NH2 on the (0001) face of ruthenium precovered by N,N′-dimethylacetamidinate at 1.9 per nm², 1.59 nm² cell, Me-amd: N,N'-dimethylacetamidinate | rev-vdW-DF2 | q_Bader(ads): -0.38 e | work-function difference between the surface with and without the adsorbate: -0.02 eV | wavenumber of the stiffest harmonic adsorbate mode: 3391 cm⁻¹
aluminum nitride AlN, Be_Al-Ti_Al pair, charge +1, spin 1/2, about Cs symmetry, nucleus: Al with 4 N at 1.87 to 1.90 Å, 1.89 Å from the atom with the most spin, mean of 2 alike | r2SCAN on HSE06 geometries (remark: the isotropic part lacks core polarization) | a_iso(²⁷Al): -27.3 MHz | ²⁷Al anisotropic hyperfine constant b (A∥ = a + 2b): 0.79 MHz
Ti on the Ru sublattice at the Σ7 (321)[-111] symmetric tilt GB of CsCl-ordered RuAl, Ru substitutional site, 2.2 Å off the boundary plane, 1 solute/1.00 nm² | r²SCAN (remark: not checked against measurements) | bulk-to-segregation-site energy difference for the solute, substitutional in bulk RuAl as reference (negative = exothermic segregation): -0.39 eV
initially bare amorphous InGaZnO4, then modified (O replaced by 2 Cl: 0.9 per nm²), recoil ejection of ZnCl from the surface, kick along the outward normal to the group ZnCl as a whole with ligands that it shared with its neighbours, which has 2 Zn-O, 1 Zn-Cl and 1 Cl-Zn bonds to the surface and whose Zn lies 1.37 Å below the highest atom, 1.16 nm² cell at 0 K, one trajectory after a recoil of 12.04 eV | r2SCAN molecular dynamics (remark: a learned potential made the glass) | mag. moment on the ZnCl (atomic spheres, 92.63 fs): 0.00 Bohr magnetons | mag. moment on the ZnCl (atomic spheres, 113.88 fs): 0.00 Bohr magnetons | mag. moment on the ZnCl (atomic spheres, 138.23 fs): 0.22 Bohr magnetons | mag. moment on the ZnCl (atomic spheres, 167.68 fs): 0.35 Bohr magnetons